PBEsol+DMFT run on HfVInN [P-3m1] finished: largest long-lived d-shell local moment in the paramagnetic state = 0.202 μ_B, maximum equal-time d-shell moment = 1.815 μ_B, quasiparticle mass enhancement = 1.194
PBEsol+DMFT run on Ni5Sb [Cmmm] finished: largest long-lived d-shell local moment in the paramagnetic state = 0.175 μ_B, maximum equal-time d-shell moment = 1.007 μ_B, quasiparticle mass enhancement = 1.736
PBEsol+DMFT run on PdSnF6 [R-3], +1.5% biaxial strain in the (0001) plane, other dimensions held finished: largest long-lived d-shell local moment in the paramagnetic state = 1.847 μ_B, maximum equal-time d-shell moment = 1.886 μ_B
PBEsol+DMFT run on Zr3TiCo4Si4 [I4mm] finished: largest long-lived d-shell local moment in the paramagnetic state = 0.208 μ_B, maximum equal-time d-shell moment = 1.616 μ_B, quasiparticle mass enhancement = 1.199
PBEsol+DMFT run on SrRhGeSi2 [I4mm] finished: largest long-lived d-shell local moment in the paramagnetic state = 0.000 μ_B, maximum equal-time d-shell moment = 1.109 μ_B, quasiparticle mass enhancement = 1.019
PBEsol+DMFT run on body-centered cubic Mo, (110) in-plane biaxial strain of +1.6%, no out-of-plane cell relaxation finished: largest long-lived d-shell local moment in the paramagnetic state = 0.087 μ_B, maximum equal-time d-shell moment = 1.753 μ_B, quasiparticle mass enhancement = 1.107
PBEsol+DMFT run on Fe2Ni [C2/m] finished: largest long-lived d-shell local moment in the paramagnetic state = 2.003 μ_B, maximum equal-time d-shell moment = 2.457 μ_B
PBEsol+DMFT run on V2MoTe6 [C2/m] finished: largest long-lived d-shell local moment in the paramagnetic state = 0.278 μ_B, maximum equal-time d-shell moment = 1.931 μ_B, quasiparticle mass enhancement = 1.234